PET-MAD-S 1.6 (machine-learned potential) run on Ge1 O8 Si1 Sn2 [Imm2] finished: lowest optical phonon at the zone centre (negative if imaginary) = 106.1 cm⁻¹
DFT-PBEsol run on HgZn3S2Se2 [Pm], +1% uniaxial strain along [100] finished: lowest optical phonon at the zone centre (negative if imaginary) = 32.00 cm⁻¹
DFT-PBEsol run on ordered Ga0.625Al0.375Sb [P3m1] finished: lowest optical phonon at the zone centre (negative if imaginary) = 22.06 cm⁻¹, mean lattice thermal conductivity at 300 K = 21.88 W/(m K), lattice thermal conductivity across the c axis at 300 K = 24.09 W/(m K), lattice thermal conductivity along the c axis at 300 K = 17.46 W/(m K), mean lattice thermal conductivity at 300 K with a single isotope of each element = 22.27 W/(m K)
DFT-r2SCAN run on Al2 In1 N3 [I-4m2], -3% [110] uniaxial strain finished: lowest optical phonon at the zone centre (negative if imaginary) = 158.7 cm⁻¹, mean lattice thermal conductivity at 300 K = 101.0 W/(m K), lattice thermal conductivity across the c axis at 300 K = 124.7 W/(m K), mean lattice thermal conductivity at 300 K with a single isotope of each element = 101.7 W/(m K)